Task: estimate the PET-MAD-S 1.6 (machine-learned potential) result for rhombohedral Al$_4$C$_3$ ((0001) in-plane biaxial strain of +1%).
Answer: energy relative to the unstrained cell 2.748 meV/atom and mean in-plane stress, positive in tension 3.804 GPa

Task: estimate the LDA result for α-CoNaO$_2$ ((0001) in-plane biaxial strain of +1%).
Answer: energy relative to the unstrained cell 2.232 meV/atom and mean in-plane stress, positive in tension 3.975 GPa

Task: estimate the rigid-ion Morse (force field) result for MgZnO2 [P3m1] (-1% biaxial strain in the (0001) plane).
Answer: energy relative to the unstrained cell 1.180 meV/atom and mean in-plane stress, positive in tension -1.650 GPa

Task: estimate the Stillinger-Weber (force field) result for Zn2SSe [P-4m2] (-2% biaxial strain in the (001) plane).
Answer: energy relative to the unstrained cell 5.660 meV/atom and mean in-plane stress, positive in tension -2.183 GPa

Q: What does PET-MAD-S 1.6 (machine-learned potential) give for antifluorite Mg$_2$Si (ε = +1.6% along [111], all other strain components zero)?
A: The energy relative to the unstrained cell is 2.074 meV/atom and the uniaxial stress, positive in tension is 1.902 GPa.

Task: estimate the GGA-PBE result for ordered Sc$_{0.5}$In$_{0.5}$N [P3m1, trigonal] ((0001) plane strained biaxially by -3%, remaining dimensions unchanged).
Answer: energy relative to the unstrained cell 30.17 meV/atom and mean in-plane stress, positive in tension -10.99 GPa

Q: What does GFN1-xTB (tight binding) give for wurtzite GaN ([0001] axis strained uniaxially by -1%)?
A: The energy relative to the unstrained cell is 0.750 meV/atom and the uniaxial stress, positive in tension is -1.843 GPa.

Task: estimate the rSCAN result for AlSb [F-43m, cubic] ([110] axis strained uniaxially by -3%).
Answer: energy relative to the unstrained cell 7.506 meV/atom and uniaxial stress, positive in tension -2.737 GPa

Q: What does GGA-PBEsol give for K2PdC2 [P-3m1] (+1.5% uniaxial strain along [0001], other dimensions held)?
A: The energy relative to the unstrained cell is 4.265 meV/atom and the uniaxial stress, positive in tension is 3.842 GPa.

Q: What does PET-OMat-S (machine-learned potential) give for half-Heusler NiScSb ((111) in-plane biaxial strain of +1%)?
A: The energy relative to the unstrained cell is 2.427 meV/atom and the mean in-plane stress, positive in tension is 1.965 GPa.

Task: estimate the PET-OMat-S (machine-learned potential) result for hexagonal MgB$_2$ ((11-20) plane strained biaxially by -2.4%, remaining dimensions unchanged).
Answer: energy relative to the unstrained cell 15.05 meV/atom and mean in-plane stress, positive in tension -10.63 GPa

Q: What does r2SCAN+D3(BJ) give for rock salt NaBr [Fm-3m, cubic] ([001] axis strained uniaxially by +2%)?
A: The energy relative to the unstrained cell is 1.478 meV/atom and the uniaxial stress, positive in tension is 0.919 GPa.